Computed values

Formula & Symmetry & Theory & Remark & ΔH$_{mix}$ relative to Sn$_{4}$Hg$_{2}$S$_{3}$Te$_{3}$ (Pm) and Sn$_{4}$Hg$_{2}$Se$_{3}$Te$_{3}$ (Pm) [meV/atom] \\
\hline
ordered Sn$_{2}$HgSeS$_{0.5}$Te$_{1.5}$ & No. 6 & DFT-LDA & doubtful: it includes the strain energy of another functional's geometry & -2.623 \\